ZrSn4S4Se6 (P3m1) by HSE06+D3(BJ) => calculated widest gap near the Fermi level 1.164 eV, calculated gap between filled and empty levels 1.164 eV
Sr2ZnNSb (P2_1/m), aluminum on the zinc site, site fraction 1/8 by r2SCAN (remark: doubtful: the cell's symmetry or starting geometry may have kept it from a lower structure) => calculated widest gap near the Fermi level 0.440 eV, calculated gap between filled and empty levels 0.000 eV
Cd6SSe4Te (Cm), neutral antisite sulfur on the selenium sublattice (site 1 of 4), 36-atom supercell by HSE06 => calculated widest gap near the Fermi level 1.298 eV, calculated gap between filled and empty levels 1.298 eV
scrutinyite (lead dioxide), selenium on the lead site, site fraction 1/8 by r2SCAN => calculated widest gap near the Fermi level 0.833 eV, calculated gap between filled and empty levels 0.833 eV [experiment: undoped PbO2 (β, P42/mnm): optical gap 1.7 eV]
ordered In0.375Ga0.375Al0.25P (Pm), germanium on the gallium site (site 1 of 3), site fraction 1/6 by PBEsol => calculated widest gap near the Fermi level 0.302 eV, calculated gap between filled and empty levels 0.000 eV
potassium lanthanum tantalum oxide KLa2TaO6 (R3), molybdenum on the tantalum site, site fraction 1/4 by DD-r²SCANH (remark: doubtful) => calculated widest gap near the Fermi level 2.767 eV
cadmium tin oxide CdSn7O8 (Amm2) by HSE06+D3(BJ) => calculated widest gap near the Fermi level 0.390 eV, calculated gap between filled and empty levels 0.390 eV
SrPtPoO6 (P312), neutral Ar interstitial, 27-atom cell by r²SCAN0 => calculated widest gap near the Fermi level 3.076 eV, calculated gap between filled and empty levels 3.076 eV
Ga7Te10 (R32), Zr substituting for Ga (site 1 of 3), 1 in 14 by B3LYP (remark: doubtful) => calculated widest gap near the Fermi level 1.236 eV, calculated gap between filled and empty levels 1.236 eV
In4NP3 (Pmm2), neutral antisite phosphorus on the indium sublattice (next to 1 N), 32-atom supercell by HSE06 => calculated widest gap near the Fermi level 0.576 eV, calculated gap between filled and empty levels 0.576 eV
Ga3Al4P4As3 (R3m), neutral gallium-site vacancy (site 3 of 3), 42-atom supercell by PBEsol => calculated widest gap near the Fermi level 0.462 eV, calculated gap between filled and empty levels 0.000 eV
pyrite-type SiN2, platinum on the silicon site, site fraction 1/8 by DD-RSH-CAM => calculated widest gap near the Fermi level 5.497 eV, calculated gap between filled and empty levels 5.497 eV